Computed values

Cs4La3Se8Sm in R-3m, No. 166 was studied in r²SCAN+rVV10 shifted to the HSE06 gap (remark: 4f levels left out), where its direct optical absorption onset E_onset at 1 μm⁻¹ equals 3.11 eV, its calculated absorption threshold measured from the band-gap energy equals 0.31 eV, its direct optical absorption onset E_onset at 10 μm⁻¹ equals 3.30 eV, its direct-transition absorption coefficient α(589 nm) equals 0.00 per μm and its photovoltaic efficiency limit of a 0.5 μm film from direct optical transitions equals 3.3 %.

UH12C8O6 in P-1, No. 2 was studied in r²SCAN+rVV10 shifted to the HSE06 gap, where its direct optical absorption onset E_onset at 1 μm⁻¹ equals 4.58 eV, its calculated absorption threshold measured from the band-gap energy equals 0.12 eV, its direct optical absorption onset E_onset at 10 μm⁻¹ equals 4.89 eV, its direct-transition absorption coefficient α(589 nm) equals 0.00 per μm and its photovoltaic efficiency limit of a 0.5 μm film from direct optical transitions equals 0.0 %.

Within r²SCAN shifted to the HSE06 gap, NaO8Se2Tl3 in P-3m1, No. 164 is found to have a direct optical absorption onset E_onset at 1 μm⁻¹ of 4.57 eV, a calculated absorption threshold measured from the band-gap energy of 0.03 eV, a direct optical absorption onset E_onset at 10 μm⁻¹ of 4.82 eV, a direct-transition absorption coefficient α(589 nm) of 0.00 per μm and a photovoltaic efficiency limit of a 0.5 μm film from direct optical transitions of 0.0 %.

Within r²SCAN shifted to the HSE06 gap, CaTi2SnO6 in Amm2 is found to have a direct optical absorption onset E_onset at 1 μm⁻¹ of 3.16 eV, a calculated absorption threshold measured from the band-gap energy of 0.28 eV, a direct optical absorption onset E_onset at 10 μm⁻¹ of 3.92 eV, a direct-transition absorption coefficient α(589 nm) of 0.00 per μm and a photovoltaic efficiency limit of a 0.5 μm film from direct optical transitions of 3.4 %.

Within r²SCAN+rVV10 shifted to the HSE06 gap, AlBrS in C2/m, No. 12 is found to have a direct optical absorption onset E_onset at 1 μm⁻¹ of 5.00 eV, a calculated absorption threshold measured from the band-gap energy of 0.72 eV, a direct optical absorption onset E_onset at 10 μm⁻¹ of 5.76 eV, a direct-transition absorption coefficient α(589 nm) of 0.00 per μm and a photovoltaic efficiency limit of a 0.5 μm film from direct optical transitions of 0.0 %.

Cl2Mn5O12Te4 in P21/c, No. 14 was studied in r²SCAN+U+rVV10 shifted to the HSE06 gap, where its direct optical absorption onset E_onset at 1 μm⁻¹ equals 3.92 eV, its calculated absorption threshold measured from the band-gap energy equals 0.14 eV, its direct optical absorption onset E_onset at 10 μm⁻¹ equals 4.37 eV, its direct-transition absorption coefficient α(589 nm) equals 0.00 per μm and its photovoltaic efficiency limit of a 0.5 μm film from direct optical transitions equals 0.1 %.

Within r²SCAN shifted to the HSE06 gap, K2Li2S4U in C2/m, No. 12 is found to have a direct optical absorption onset E_onset at 1 μm⁻¹ of 2.98 eV, a calculated absorption threshold measured from the band-gap energy of 0.31 eV, a direct optical absorption onset E_onset at 10 μm⁻¹ of 3.45 eV, a direct-transition absorption coefficient α(589 nm) of 0.00 per μm and a photovoltaic efficiency limit of a 0.5 μm film from direct optical transitions of 4.5 %.

C14H10N4O6Zn in P-1, No. 2 was studied in r²SCAN+rVV10 shifted to the HSE06 gap, where its direct optical absorption onset E_onset at 1 μm⁻¹ equals 4.52 eV, its calculated absorption threshold measured from the band-gap energy equals 0.48 eV, its direct optical absorption onset E_onset at 10 μm⁻¹ equals 4.95 eV, its direct-transition absorption coefficient α(589 nm) equals 0.00 per μm and its photovoltaic efficiency limit of a 0.5 μm film from direct optical transitions equals 0.0 %.

SrBe2(PO4)2 in P21/c was studied in r²SCAN shifted to the HSE06 gap, where its direct optical absorption onset E_onset at 1 μm⁻¹ equals 8.84 eV, its calculated absorption threshold measured from the band-gap energy equals 1.11 eV, its direct optical absorption onset E_onset at 10 μm⁻¹ equals 9.34 eV, its direct-transition absorption coefficient α(589 nm) equals 0.00 per μm and its photovoltaic efficiency limit of a 0.5 μm film from direct optical transitions equals 0.0 %.

BiLaO3 in R3c, No. 161 was studied in r²SCAN shifted to the HSE06 gap, where its direct optical absorption onset E_onset at 1 μm⁻¹ equals 4.50 eV, its calculated absorption threshold measured from the band-gap energy equals 0.11 eV, its direct optical absorption onset E_onset at 10 μm⁻¹ equals 4.60 eV, its direct-transition absorption coefficient α(589 nm) equals 0.00 per μm and its photovoltaic efficiency limit of a 0.5 μm film from direct optical transitions equals 0.0 %.

Within r²SCAN shifted to the HSE06 gap+SOC, TlAgPb2Cl6 in R3 is found to have a direct optical absorption onset E_onset at 1 μm⁻¹ of 3.28 eV, a calculated absorption threshold measured from the band-gap energy of 0.13 eV, a direct optical absorption onset E_onset at 10 μm⁻¹ of 3.72 eV, a direct-transition absorption coefficient α(589 nm) of 0.00 per μm and a photovoltaic efficiency limit of a 0.5 μm film from direct optical transitions of 2.2 %.

Within r²SCAN shifted to the HSE06 gap, CeO(SeO4) in C2/c is found to have a direct optical absorption onset E_onset at 1 μm⁻¹ of 4.40 eV, a calculated absorption threshold measured from the band-gap energy of 0.62 eV, a direct optical absorption onset E_onset at 10 μm⁻¹ of 4.65 eV, a direct-transition absorption coefficient α(589 nm) of 0.00 per μm and a photovoltaic efficiency limit of a 0.5 μm film from direct optical transitions of 0.0 %.

Within r²SCAN+rVV10 shifted to the HSE06 gap, K2S6Sc2Te in C2/m, No. 12 is found to have a direct optical absorption onset E_onset at 1 μm⁻¹ of 2.96 eV, a calculated absorption threshold measured from the band-gap energy of 0.03 eV, a direct optical absorption onset E_onset at 10 μm⁻¹ of 2.98 eV, a direct-transition absorption coefficient α(589 nm) of 0.00 per μm and a photovoltaic efficiency limit of a 0.5 μm film from direct optical transitions of 5.1 %.

Within r²SCAN+rVV10 shifted to the HSE06 gap, K2AuAlCl6 in C2 is found to have a direct optical absorption onset E_onset at 1 μm⁻¹ of 5.98 eV, a calculated absorption threshold measured from the band-gap energy of 0.67 eV, a direct optical absorption onset E_onset at 10 μm⁻¹ of 6.81 eV, a direct-transition absorption coefficient α(589 nm) of 0.00 per μm and a photovoltaic efficiency limit of a 0.5 μm film from direct optical transitions of 0.0 %.

Br8Cs3Mn2Tl in P-3m1, No. 164 was studied in r²SCAN+U+rVV10 shifted to the HSE06 gap, where its direct optical absorption onset E_onset at 1 μm⁻¹ equals 4.55 eV, its calculated absorption threshold measured from the band-gap energy equals 0.08 eV, its direct optical absorption onset E_onset at 10 μm⁻¹ equals 4.56 eV, its direct-transition absorption coefficient α(589 nm) equals 0.00 per μm and its photovoltaic efficiency limit of a 0.5 μm film from direct optical transitions equals 0.0 %.

Within r²SCAN+U shifted to the HSE06 gap, FeO6SbZn2 in P21/m, No. 11 is found to have a direct optical absorption onset E_onset at 1 μm⁻¹ of 3.77 eV, a calculated absorption threshold measured from the band-gap energy of 0.35 eV, a direct optical absorption onset E_onset at 10 μm⁻¹ of 3.99 eV, a direct-transition absorption coefficient α(589 nm) of 0.00 per μm and a photovoltaic efficiency limit of a 0.5 μm film from direct optical transitions of 0.4 %.